First-principles data

CsSrP in P4/nmm, #129 by r2SCAN -> density 3.57 g cm⁻³, decomposition energy ΔE_d (compound minus competing phases) -63 meV/atom, atomization energy per atom 2.87 eV/atom
NaMn2GaO4 in I-42m by r2SCAN -> density 4.27 g cm⁻³, decomposition energy ΔE_d (compound minus competing phases) 36 meV/atom, atomization energy per atom 4.67 eV/atom
Cs2MnCl6 in Fm-3m by r2SCAN+U+rVV10 -> mean atomic volume 28.6 Å3/atom
BaLaFe2O6 in Fm-3m, #225 by r2SCAN -> formation energy from the elements -2.47 eV/atom